With r²SCAN+D4, we obtain for AgNCO in P21/m a calculated band gap Eg of 3.4 eV.
Calculations on a substitutional nickel impurity at the platinum site (4-fold site) in Sr₂Pt₃AgSn₄ in #115 (1 in every 12 substituted) with WC yield a N(E) within ~0.4 eV of EF of 0.474 states/eV per atom.
With r2SCAN, we obtain for a (001)-oriented Rb₂CdO₂ surface in #60 (film thickness 12.6 Å) a surface formation energy of 0.4 J/m^2.
With OFR2, we obtain for a neutral native lanthanum interstitial in La₂Au₃Al₄Si₂ in #65 (33-atom simulation cell) a N(E) within ~0.4 eV of EF of 0.327 states/eV per atom.
Calculations on Co₂NiAl₃ in #156 with PBEsol+DMFT yield a calculated band gap Eg of 0.0 eV.
With LAK, we obtain for a (100)-oriented Pb₃S₂Se surface in #71 (film thickness 8.4 Å) a calculated smallest valence-to-conduction band gap at the same k-point of 1.767 eV.
Calculations on a (100) film of Pt4Ni4Ga (about 8 Å thick (on the ordered crystal's own axes), with Co for the outermost Ni) with HSE06 yield a N(E) within ~0.2 eV of EF of 0.288 states/eV per atom, a degree of spin polarisation around EF of 5.56 % and a largest local spin magnetic moment μ_spin of 2.252 μ_B.
Calculations on a sheet of NbTi2Mo2S10 in Cm (1 layer) with r²SCAN+D3(BJ) yield a mean nearest-neighbour distance of 2.420 Å, a thickness d from the bottommost to the topmost atom of 3.146 Å, a cell parameter a of 3.252 Å and a cell parameter along the b axis of 28.52 Å.
With r2SCAN, we obtain for a substitutional silicon impurity at the phosphorus site in dittmarite-type KH₂CoPO₅ (1 in every 4 substituted) (remark: doubtful) a substitution energy E_sub of 0.3 eV.
With TM, we obtain for the neutral oxygen vacancy (site 7 of 8) in SiO₂ in #1 (24-atom simulation cell) a calculated largest energy gap near the Fermi level of 5.145 eV and a calculated energy of the lowest unoccupied state relative to the highest occupied state of 5.145 eV. In experiments on undoped SiO2 (quartz, P3121), the band gap is 9.0 eV (approximate).
Calculations on cubic Laves phase LaAl₂ in #227 with optB88-vdW yield a N(E) within ~0.4 eV of EF of 0.632 states/eV per atom.
With PET-OMAD-S (machine-learned potential), we obtain for a substitutional cadmium impurity at the palladium site (13-fold site) in Pd₈SnAs₂ in #2 (1 in every 24 substituted) a substitution energy E_sub of 0.0 eV.
With r2SCAN, we obtain for a substitutional thallium impurity at the indium site in NbIn in #139 (1 in every 12 substituted) a substitution energy E_sub of 0.5 eV.
Calculations on Sc₂AuAl₃ in #166 with BEEF-vdW yield a N(E) within ~0.4 eV of EF of 0.733 states/eV per atom.
Calculations on a neutral native zinc interstitial in Sr₃Pt₇Zn₂ in #12 (48-atom simulation cell) with r2SCAN yield a greatest distance moved by any host atom of 0.940 Å.
With r²SCAN+SOC, we obtain for Ta₃W₄Mo₂ in #164 an E_f of -0.1 eV per atom.